Calculations on InB2N3 (space group P3m1, #156) with r²SCAN+D3(BJ) yield a computed electronic gap between occupied and empty levels of 0.148 eV. With DFT-LDA, we obtain for the (001) surface plane of Cd (space group I4/mmm, #139) (13.0 Å thick film) (remark: doubtful: it includes the strain energy of another functional's geometry) a surface energy of 1.1 J/m2. In the lab, Cd (phase not stated) shows a mean surface energy of 0.67 J/m² (573 K). With hybrid DFT (HSE06), we obtain for the (110) surface of MgZnO2 (space group P4/mmm) (17.0 Å film) a CBM depth below vacuum of 2.5 eV. Calculations on a neutral molybdenum-site vacancy (V(Mo)) (site 1 of 2) in MoWN2 (space group P3m1, #156) (32-atom host supercell) with DFT (PBEsol) yield a mean radial displacement of the defect's first coordination shell (positive outward) of 0.018 angstrom and a displacement d_max of the most displaced host atom of 0.167 angstrom. With HSE06+D3(BJ), we obtain for the (110) surface plane of chalcopyrite GaCuSe2 (8.0 Å thick film) a computed band-gap energy of 2.0 eV. Experiment gives bulk GaCuSe2 (chalcopyrite, I-42d) a band gap of 1.68 eV (300 K). With optB88-vdW, we obtain for a thin (11-20)-oriented layer of BeSiP2 (film thickness ~11 Å, plane indexed on the ordered lattice, Sb replacing the outermost P atoms) a CBM depth below vacuum of 4.8 eV. Calculations on the (11-20) surface of In3Ga2P4As (space group R3m) (4.1 Å film) with DFT (PBEsol) (remark: doubtful: it includes the strain energy of another functional's geometry) yield a surface energy of 0.6 J/m2. With HSE06@PBE, we obtain for the (11-20) surface plane of GaInN2 (space group P3m1, #156) (6.7 Å thick film) an ionization energy of 6.2 eV. With DFT (PBEsol), we obtain for AlCdZr2Ni4In2 (space group Amm2) (remark: doubtful: the average over energy may be far from the value at the Fermi level itself, and can even change the other way) a density of electronic states g(E) within roughly 0.4 eV on either side of the Fermi level of 0.600 states/eV per atom. With DFT (PBEsol), we obtain for the (110) surface plane of Sn3Cu2Au (space group C2/m, #12) (4.1 Å thick film) a work function Φ of 4.4 eV. With DFT-LDA, we obtain for a hafnium atom occupying a scandium lattice site (Hf(Sc)) in Ir7Sc4Si6 (space group Im-3m, #229) (1 out of 8) (remark: doubtful: it includes the strain energy of another functional's geometry) a substitution energy E_sub of 0.1 eV. With DFT (PBEsol), we obtain for MoTa (space group Cmmm, #65) (remark: doubtful: it includes the strain energy of another functional's geometry) an enthalpy of formation of -0.1 eV atom⁻¹.